formula & space group & system & functional & average volume per atom [A^3/atom] \\
\hline
Ba3SrMg2Si4O14 & Cm & +2% uniaxial strain along [010] & DFT (r2SCAN) & 15.0 \\
CuBiO2 & P21/m & - & LDA+U & 15.3 \\